Calculated properties

Q: What does DFT-PBE give for ScCuCo₂S₄ (space group No. 123)?
A: The formation energy is -0.4 eV per atom.

Task: estimate the DFT-PBE result for ErAgOS (space group No. 119).
Answer: formation energy -1.4 eV per atom

Q: What does AM05 give for ZrTi₂Ta₂N₅ (space group No. 160) (remark: doubtful: it includes the strain energy of another functional's geometry)?
A: The formation energy is -1.7 eV per atom.

Q: What does AM05 give for La₇Ni₃ (space group No. 186) (remark: doubtful: it includes the strain energy of another functional's geometry)?
A: The formation energy is -0.1 eV per atom.

Q: What does DFT (LDA) give for BaSO₃ (space group No. 11) (remark: doubtful: it includes the strain energy of another functional's geometry)?
A: The formation energy is -2.6 eV per atom.
Measurements on it find a formation enthalpy of -282.6 kcal/mol (298 K).

Task: estimate the DFT-PBE result for PtPd2TiSi4 (space group Pm).
Answer: formation energy -0.5 eV per atom

Q: What does DFT (LDA) give for LaInSb (space group I41md) (remark: doubtful: it includes the strain energy of another functional's geometry)?
A: The formation energy is -0.6 eV per atom.

Task: estimate the DFT-r2SCAN result for Sr₂NBr (space group No. 166).
Answer: formation energy -1.6 eV per atom

Q: What does WC give for HfNb₅C₃N₃ (space group No. 8) (remark: doubtful: it includes the strain energy of another functional's geometry)?
A: The formation energy is -1.0 eV per atom.

Task: estimate the LAK result for HfPb4Ge5 (space group I-4).
Answer: formation energy 0.3 eV per atom

Task: estimate the SevenNet-l3i5 (machine-learned potential) result for TiNbCSi (space group No. 160).
Answer: formation energy -0.7 eV per atom

Task: estimate the DFT-PBEsol result for HfSiGe₂ (space group No. 156) (remark: doubtful: it includes the strain energy of another functional's geometry).
Answer: formation energy 0.4 eV per atom